- Cs3 La1 O6 Sb2 (space group P$\bar{3}$m1, trigonal): r2SCAN+rVV10 density ρ 5.30 g/cm3, signed distance to the hull of all other phases (positive above) -45 meV atom⁻¹, cohesive energy (E$_{coh}$) 4.62 eV/atom
- Ca4 O6 Pd1 (space group R$\bar{3}$c, rhombohedral): r2SCAN+rVV10 shear modulus μ 64 GPa, modulus of elasticity in tension 163 GPa
- Ac1 Cl1 O1 (space group P4/nmm, tetragonal): Boltzmann equation in r2SCAN r2SCAN BTE coherent share of κ$_{lat}$ at 300 K 2.12 %, ratio of κ$_L$ in the most conductive direction to that in the least conductive at 300 K (Boltzmann transport, r²SCAN) 3.24, minimum over directions of the lattice thermal conductivity κ$_l$ at 300 K from r2SCAN Boltzmann transport 2.20 W m⁻¹ K⁻¹, average frequency-normalised phonon broadening at 300 K at the r2SCAN level 1.5 %, Tr(κ$_L$)/3 (r2SCAN, T = 300 K) 5.5 W m⁻¹ K⁻¹
- O9 P3 Sc1 (space group Cc, monoclinic): r2SCAN density ρ 2.70 g/cm3, signed distance to the hull of all other phases (positive above) 8 meV atom⁻¹, cohesive energy (E$_{coh}$) 5.74 eV/atom; vs observed: O9 P3 Sc1 (I-43d): density 2.48 g/cm³